Simulation summary

KLaFe2O6 in P4/mmm, neutral K-on-La antisite, 40-atom cell, from the pure elements
functional: PBEsol
ΔEf: 7.24 eV

Hf5Si3 in P63/mcm, Sb substituting for Hf (15-fold site), 1 in 20
functional: HSE06
energy of substitution: 3.18 eV

LiRhGa2 in Fm-3m, Ir substituting for Rh, 1 in 8
functional: r2SCAN
energy of substitution: 0.18 eV

Y6Sb5Se in #12, (010) surface, 6.4 Å thick film
functional: HSE03
remark: doubtful: it includes the strain energy of another functional's geometry
surface energy per unit area: 1.20 J/m²

Zr4PtCu in P4/mmm, (110) surface, 7.0 Å film
functional: optB88-vdW
density of states within about 0.2 eV of the Fermi energy: 1.436 states/eV per atom

SnPb2Ge2Si in #8
functional: PBEsol
theoretical bandgap: 0.00 eV

HfB2 in P-3m1, Ga substituting for Hf, 1 in 18
functional: PBEsol
unit cell dimension a: 3.116 angstrom
cell length c: 3.462 angstrom
mean distance between the dopant and its 12 nearest neighbours: 2.506 angstrom
volumetric strain based on volume per atom: -0.270 %

BaSr3Pd2Ag6Ga8 in Fmm2
functional: r2SCAN
density of states within about 0.4 eV of the Fermi energy: 0.488 states/eV per atom

ε-HFeO2
functional: r2SCAN
net spin moment: 1.25 μ_B/atom

Sc4Pt2CuZn intermetallic in #166
functional: r2SCAN
density of states within about 0.2 eV of the Fermi energy: 0.552 states/eV per atom

WAl2 intermetallic in #69
functional: r2SCAN+SOC
density of states within about 0.4 eV of the Fermi energy: 0.725 states/eV per atom

L12 PtCu3
functional: optB88-vdW
density of states within about 0.4 eV of the Fermi energy: 0.538 states/eV per atom